With DFT-r2SCAN, we obtain for NbVMo8Si6 (C2, No. 5) a density of states within about 0.4 eV of the Fermi level of 0.598 states/eV per atom.

With TASK, we obtain for Sn-site Ga (GaSn) (next to 6 S) in WSnS3Se (Pmm2, No. 25) (25% Ga) a density of states within about 0.4 eV of the Fermi level of 0.333 states/eV per atom.

With SG4, we obtain for hexagonal tantalum diboride a density of states within about 0.4 eV of the Fermi level of 0.310 states/eV per atom.

Calculations on a neutral K-site vacancy (VK) (12-fold site) in K8Na3Tl13 (R-3m, No. 166) (24-atom cell) with HLE17 yield a density of states within about 0.4 eV of the Fermi level of 0.532 states/eV per atom.

Calculations on a neutral Co-site vacancy (v(Co)) in V4Fe3Co (P4/mmm, No. 123) (32-atom cell) with DFT-PBEsol yield a density of states within about 0.4 eV of the Fermi level of 1.370 states/eV per atom, a spin polarisation near the Fermi level of 39.21 %, a net spin moment of the cell of 12.64 μB and a largest spin moment on one atom of 1.095 μB.

With DFT-PBEsol, we obtain for a neutral Ag antisite on the S site (AgS) (6-fold site) in Ag3GaBi3S8 (R-3m, No. 166) (30-atom cell) a density of states within about 0.4 eV of the Fermi level of 0.228 states/eV per atom.

Calculations on Ge-site As (AsGe) (site 3 of 4) in Ge4C (R-3m, No. 166) (1 in 24) with GFN1-xTB (tight binding) yield a density of states within about 0.4 eV of the Fermi level of 0.146 states/eV per atom.

With DFT-HSE06, we obtain for a neutral Sb antisite on the Ni site (SbNi) in half-Heusler TmNiSb (24-atom cell) a density of states within about 0.4 eV of the Fermi level of 0.356 states/eV per atom, a spin polarisation near the Fermi level of -11.53 % and a largest spin moment on one atom of 2.002 μB.

With r2SCAN+SOC, we obtain for Bi substituting for Si in V6SiC3 (P21/m) (1 in 4) a density of states within about 0.4 eV of the Fermi level of 0.653 states/eV per atom.

With rMGGAC, we obtain for S substituting for Se in 2H-NbSe2 (P63/mmc) (1 in 16) (remark: doubtful: the cells may differ in a second way, such as a distortion that only some of them made, so their differences needn't come from the stated change) a density of states within about 0.4 eV of the Fermi level of 0.633 states/eV per atom.

Calculations on a neutral Cu antisite on the P site (CuP) in MgCuPI (Pmm2, No. 25) (32-atom cell) with DFT (LDA) yield a density of states within about 0.4 eV of the Fermi level of 0.369 states/eV per atom.

Calculations on Al-site Ni (NiAl) (site 3 of 4) in CaY3Al8 (R3m, No. 160) (1 in 32) with DFT-r2SCAN yield a density of states within about 0.4 eV of the Fermi level of 0.526 states/eV per atom.

With DFT-PBEsol, we obtain for PdAu4Al (Amm2, No. 38) a density of states within about 0.4 eV of the Fermi level of 0.334 states/eV per atom.

Calculations on a neutral Al-site vacancy (VAl) (site 1 of 2) in Nb12Al3Sn (Pmmm, No. 47) (32-atom cell) with r2SCAN+SOC yield a density of states within about 0.4 eV of the Fermi level of 1.121 states/eV per atom.

With r2SCAN+rVV10, we obtain for Ir-site Pb (PbIr) in Mo3Ir (Pm-3n, No. 223) (25% Pb) a density of states within about 0.4 eV of the Fermi level of 0.860 states/eV per atom.

Calculations on D03 Fe3Ga with DFT (LDA) yield a density of states within about 0.4 eV of the Fermi level of 1.031 states/eV per atom, a spin polarisation near the Fermi level of -16.08 % and a largest spin moment on one atom of 2.309 μB. Experiment gives it an ordered moment of 1.5 μB (for Fe, 298 K, site A).